[harmonic transition-state theory on RPBE//rev-vdW-DF2] the reaction Ir(MeCp)(cod)* → Ir(cyclo[CCH2CH2CHCHCH2CH2CH])(MeCp)* + H* on Ir(211) precovered with 5.5 H per nm², 1.82 nm² cell, cod: 1,5-cyclooctadiene (remark: an adsorbate's ring lies on the surface, and has nearly left its metal; the barrier may be far too high, as the path may not begin at the reactant's lowest pose; may be too fast, as any rise to the separated fragments isn't counted; the reactant is unbound in this method, so this means little): log10 of the forward rate constant in s⁻¹ (200 °C) = 3.9, log10 of the forward rate constant in s⁻¹ (300 °C) = 5.4, log10 of the forward rate constant in s⁻¹ (400 °C) = 6.5
[harmonic transition-state theory on optB88-vdW//rev-vdW-DF2] reaction Rh(C2H4)2(Cp)* → Rh(C2H4)(Cp)* + C2H4* on Rh(111) precovered with 12.7 H per nm², surface cell area 1.57 nm² (remark: the same calculation in rev-vdW-DF2 missed its lab check on clean surfaces' barriers; only an estimate, as no saddle converged; may be too fast, as any rise to the separated fragments isn't counted): log10 of the forward rate constant in s⁻¹ (200 °C) = 3.0, log10 of the forward rate constant in s⁻¹ (300 °C) = 5.1, log10 of the forward rate constant in s⁻¹ (400 °C) = 6.5